r²SCAN run on chromium aluminum boride Cr2AlB2 [Cmmm] finished: formation energy per atom = -0.39 eV per atom
r²SCAN run on K2In2GeO6 [C2/m] finished: formation energy per atom = -1.83 eV per atom
r²SCAN run on cerium neodymium yttrium nitride Ce2NdY3N6 [C2/m] finished: formation energy per atom = -1.80 eV per atom
r²SCAN run on magnesium rhodium aluminum silicide Mg3RhAl3Si2 [P-62m] finished: formation energy per atom = -0.35 eV per atom
r²SCAN run on RbTlGeO2S [P-1] finished: formation energy per atom = -1.34 eV per atom
r²SCAN run on intermetallic NiRh4Zn [C2/m] finished: formation energy per atom = -0.07 eV per atom
r²SCAN run on intermetallic V2Co3Ga2 [R-3m] finished: formation energy per atom = -0.19 eV per atom
r2SCAN+rVV10 run on Pb2PoI2 [R-3m] finished: formation energy per atom = -0.56 eV per atom